Calculated properties

1. wurtzite GaN, O-Sn pair (O(N)–Sn(Ga)), defect charge 0, Cs point symmetry: r²SCAN average distance between the defect O atom and 3 neighboring Ga atoms 1.903 angstrom, net spin magnetic moment 0 μB